compound, symmetry, system, theory, result
Ga6CoBa, P4/mmm, "substitutional Cu on the Co site, 1 in 4", DFT-r2SCAN, lattice constant a 4.343 Å; lattice constant c 8.163 Å; mean distance from the doped site to its 8 nearest neighbours 2.621 Å; change in volume per atom 0.882 %
Rh2Ti(010), Pnma, 8.2 Å film, HSE12s, density of states within about 0.2 eV of the Fermi level 0.497 states/eV per atom
YVO4, C2/c, "Nb substituting for Y, 1 in 4", DFT-r2SCAN, net spin moment of the cell 2 μB; largest spin moment on one atom 0.885 μB
AlGa3Se4, P63mc, "neutral Se monovacancy (site 4 of 4), 48-atom cell", mBEEF, calculated widest gap near the Fermi level 0.731 eV; calculated gap between filled and empty levels 0.731 eV
Co6Ir, P-6m2, "substitutional Fe on the Ir site, 16.7% Fe", DFT-PBEsol, density of states within about 0.4 eV of the Fermi level 1.094 states/eV per atom; spin polarisation near the Fermi level -27.74 %; largest spin moment on one atom 2.136 μB
InPd8, -, "(110) slab, about 12 Å thick ({100} on the underlying cubic axes)", SCAN+rVV10, work function 5.09 eV
In2Au, Fm-3m, "substitutional Ti on the In site, 12.5% Ti", DFT-PBEsol, density of states within about 0.4 eV of the Fermi level 0.529 states/eV per atom; spin polarisation near the Fermi level 4.31 %; net spin moment of the cell 0.261 μB; largest spin moment on one atom 0.179 μB
HgNiF6, R-3, "substitutional Ir on the Ni site, 1 in 4", DFT-PBEsol, calculated gap between filled and empty levels 0.000 eV